Within DFT (LDA), the point defect Pb_Sc in trigonal AlGaScN3 [P3m1] (1 out of 4) is found to have a theoretical gap between filled and empty levels of 0.000 eV.
Within DFT (r2SCAN), a (010) slab of monoclinic InHgCuTe3 [Cm] (film 4.4 angstroms in thickness) is found to have an electron affinity of 3.58 eV.
A (10-10) slab of hexagonal NaRb2P [P6_3/mmc] (film 9.1 angstroms in thickness) was studied in DFT-PBEsol, where its surface energy equals 0.35 J/m².
Within optB88-vdW, a (110) slab of cubic AlCuPtTi [F-43m] (film 4.3 angstroms in thickness) is found to have a work function of 4.61 eV.